WC run on α-Sn (Fd-3m) finished: density of states within about 0.2 eV of the Fermi energy = 0.067 states/eV per atom